Simulation summary

With r2SCAN molecular dynamics, we obtain for the recoil ejection of AlF from the surface of initially bare Al(110), then modified (added F: 6.7 per nm²) (kick along the outward normal to the group AlF as a whole, which has 4 Al-F bonds to the surface and whose Al lies 1.64 Å below the highest atom, 0.90 nm² cell at 0 K, one trajectory after a recoil of 8.25 eV) a normal component of the AlF kinetic energy after 9.04 fs of 6.78 eV, a normal component of the AlF kinetic energy after 21.25 fs of 3.25 eV, a normal component of the AlF kinetic energy after 37.35 fs of 1.18 eV, a normal component of the AlF kinetic energy after 63.5 fs of 0.80 eV and a normal component of the AlF kinetic energy after 92.76 fs of 0.66 eV.